DFT results

Formula & Case & Functional & Remark & Result \\
\hline
gaseous Hmmp & name: 1-methoxy-2-methyl-2-propanol & B2GP-PLYP-D3(BJ)//ωB97X-D3(BJ) & - & ionisation energy (vertical) 10.15 eV; adiabatic ionisation potential (AIP) 8.73 eV \\
gaseous ReI & name: rhenium monoiodide & B2GP-PLYP-D3(BJ)//ωB97X-D3(BJ) & not checked against measurements; a ground state's spin is unsure & ionisation energy (vertical) 7.51 eV; adiabatic ionisation potential (AIP) 7.37 eV; adiabatic electron affinity (EA_a) 1.99 eV \\
gaseous ZrF4(NMe3) & name: tetrafluoro(trimethylamine)zirconium & ωB97M-V//ωB97X-D3(BJ) & not checked against measurements & ionisation energy (vertical) 10.70 eV; adiabatic IP (cation fragments into a weakly bound complex) 8.65 eV \\
gaseous Mo(NtBu)2H & name: bis(tert-butylimido)hydridomolybdenum & B2GP-PLYP-D3(BJ)//ωB97X-D3(BJ) & not checked against measurements & ionisation energy (vertical) 6.60 eV; adiabatic ionisation potential (AIP) 6.18 eV \\
gaseous CoCp(C2H4)2 & name: (cyclopentadienyl)bis(ethylene)cobalt & ωB97M-V//ωB97X-D3(BJ) & not checked against measurements & ionisation energy (vertical) 6.82 eV \\
gaseous Ge(NH2)4 & name: tetraaminogermane & r2SCAN-D4//ωB97X-D3(BJ) & not checked against measurements & ionisation energy (vertical) 8.42 eV; adiabatic ionisation potential (AIP) 8.19 eV \\
gaseous SiCl2(OH)2 & name: dichlorodihydroxysilane & PBE0-D3(BJ)//ωB97X-D3(BJ) & not checked against measurements & ionisation energy (vertical) 11.32 eV; adiabatic ionisation potential (AIP) 10.82 eV; adiabatic electron affinity (EA_a) 0.23 eV; vertical electron detachment energy of the anion 2.86 eV \\
gaseous GeFCl2 & name: dichlorofluorogermyl radical & B2GP-PLYP-D3(BJ)//ωB97X-D3(BJ) & not checked against measurements & ionisation energy (vertical) 10.06 eV; adiabatic ionisation potential (AIP) 8.86 eV; EA_v 2.87 eV; adiabatic electron affinity (EA_a) 3.80 eV; vertical electron detachment energy of the anion 4.46 eV \\
gaseous La(iPrCp) & name: (isopropylcyclopentadienyl)lanthanum & ωB97M-V//ωB97X-D3(BJ) & not checked against measurements; a ground state's spin is unsure; spin-contaminated; not a one-electron transition, so may not be a spectrum's first strong band & ionisation energy (vertical) 4.73 eV \\
gaseous B(SH)3 & name: tris(sulfanyl)borane & ωB97M-V//ωB97X-D3(BJ) & not checked against measurements & ionisation energy (vertical) 9.82 eV; adiabatic ionisation potential (AIP) 9.61 eV \\
gaseous AlMe(NEtMe) & name: (ethylmethylamido)(methyl)aluminium & ωB97M-V//ωB97X-D3(BJ) & not checked against measurements & ionisation energy (vertical) 6.95 eV; adiabatic ionisation potential (AIP) 5.72 eV; EA_v 0.72 eV; adiabatic electron affinity (EA_a) 1.09 eV; vertical electron detachment energy of the anion 1.32 eV \\
gaseous AsH(NMe2) & name: (dimethylamido)hydridoarsenic & PBE0-D3(BJ)//ωB97X-D3(BJ) & not checked against measurements & ionisation energy (vertical) 6.97 eV; adiabatic ionisation potential (AIP) 6.83 eV; EA_v 0.32 eV; adiabatic electron affinity (EA_a) 0.83 eV; vertical electron detachment energy of the anion 1.14 eV \\